First-principles data

| compound | system | functional | remark | result |
|---|---|---|---|---|
| O2 adsorbed on hydroxylated bixbyite Y2O3(111), with 3.1 bridging OH per nm² | coverage 0.52 per nm², intact | r2SCAN+rVV10 | the gap nearly closes, so it's sensitive to the cell and method | deformation energy of the surface 0.01 eV; deformation energy of the adsorbate 0.00 eV; interaction energy of the deformed adsorbate and surface -0.29 eV; nonlocal dispersion term of the adsorption energy -0.14 eV; zero-point energy change on adsorption 0.01 eV; highest harmonic wavenumber of the adsorbate 1485 cm-1 |
| amorphous SiO2 with 4.1 OH per nm² | Cl atom (in ClZr; bonded to Zr) of the adsorbed product of the step O-H* + (O)2ZrCl2* → (O)3ZrCl* + HCl (earlier: ZrCl4 binds at O-H and loses Cl as HCl, then the grafted group loses Cl as HCl to another O-H), coverage 0.69 per nm² | r2SCAN ΔSCF on r2SCAN+rVV10 geometries | its lab check passed, but had no case like this; one small patch, and a learned potential made the glass; the surface is metastable, as it has a lower form; the product may have lower forms | core-level Cl 2p3/2 binding energy (from the vacuum level of the adsorbate-free surface, calibrated to one measured line) 205.04 eV |
| Cl-covered Si(100)-p(2×1) with all dimers doubly occupied (one Cl per dimer Si) | Al atom (in C2H6Al; bonded to 2 C, and to Cl of the surface) of reacted AlMe3 (split into C2H6AlCl (with Cl from the slab, with no bond to the surface) and CH3 (on Si)), surface coverage 0.85 nm⁻² | r2SCAN ΔSCF on r2SCAN+rVV10 geometries | not checked against measurements; other products may be lower | core-level Al 2p3/2 binding-energy shift (relative to Al bonded to 3 C in gaseous AlMe3) -0.02 eV; initial-state part of the Al 2p3/2 shift (relative to Al bonded to 3 C in gaseous AlMe3) 1.22 eV; final-state (screening) part of the Al 2p3/2 shift (relative to Al bonded to 3 C in gaseous AlMe3) -1.24 eV |
| wurtzite GaN | pair made of gallium-site boron and a gallium vacancy, μ_tot(q = -2) = 1 μB, μ_tot(q = -3) = 0 μB | DD-r2SCAN | - | transition level above valence band (-2/-3) 2.58 eV; transition level below conduction band (-2/-3) 1.11 eV |